amorphous In-Ga-Zn oxide (In:Ga:Zn = 3:2:1), In atom (bonded to 6 O; 2.78 Å from the defect) at interstitial H (charge +1; as a hydroxyl; nearest metals In at 2.6 Å, Ga at 2.6 Å, In at 2.8 Å, In at 3.1 Å and In at 3.1 Å) | LAK on r²SCAN geometries (remark: such values missed their lab check, which had only other elements; a learned potential made the glass; includes a lasting rearrangement of the glass; the sign means little, as η is near 1) | indium-115 quadrupolar coupling C_Q: 154 MHz